Simulation summary

Os on Si's site in 4H-SiC in P63mc (4H polytype, charge -1, spin 1/2, on the hexagonal site of Si, about Cs symmetry, nucleus: Si with 4 C at 1.88 to 1.90 Å, 3.09 Å from the atom with the most spin, mean of 2 alike) was studied in r2SCAN on HSE06 geometries (remark: the isotropic part lacks core polarization), where its isotropic ²⁹Si hyperfine coupling a equals -13.4 MHz and its axial ²⁹Si hyperfine coupling b (A∥ = a + 2b) equals -0.94 MHz.
A Te–C defect pair (Te_Si–C_Si) in diamond cubic Si (charge +1, spin 1/2, about C3v symmetry, nucleus: Si with 4 Si at 2.35 to 2.36 Å, 3.35 Å from the atom with the most spin, mean of 3 alike) was studied in PBEsol on HSE06 geometries (remark: sensitive to the k-mesh; the isotropic part lacks core polarization), where its isotropic ²⁹Si hyperfine coupling a equals -14.4 MHz and its axial ²⁹Si hyperfine coupling b (A∥ = a + 2b) equals -3.28 MHz.
A vacancy–Hf defect pair (V_N–Hf_Si) in beta-Si₃N₄ (charge 0, spin 1/2, on the N site with 3 Si at a mean 1.73 Å, about Cs symmetry, nucleus: Si with 3 N at 1.75 Å, 2.76 Å from the atom with the most spin) was studied in r2SCAN on HSE06 geometries (remark: the isotropic part lacks core polarization), where its isotropic ²⁹Si hyperfine coupling a equals -351 MHz and its axial ²⁹Si hyperfine coupling b (A∥ = a + 2b) equals -23.0 MHz.